Formula  System  Method  Remark  n-type Schottky barrier shift at the top interface with respect to the stoichiometric case [eV]
a shorted capacitor of polar (Pca21) Hf0.5Zr0.5O2 (001) between Ti-ended TiN(111) electrodes  8 cation planes thick, ordered alloy, rock-salt TiN strained to fit the film, abrupt single-domain model, polarization counted from cubic fluorite, with 1/2 O removed and 1/2 F added for each outermost cation at its top interface, polarized away from the top interface  r²SCAN+rVV10  not checked against measurements; the film became distorted at an interface; the reference film became distorted at an interface  0.00
RuAl(110)/Pca2_1-Hf0.5Zr0.5O2(001)/RuAl(110) heterostructure under short-circuit boundary conditions  8 cation planes thick, ordered alloy, CsCl-type RuAl strained to fit the film, abrupt single-domain model, polarization counted from cubic fluorite, with 1 O added for each outermost cation at its top interface, polarized away from the top interface  RPBE on r²SCAN+rVV10 geometries  not checked against measurements; an electrode reconstructed  0.05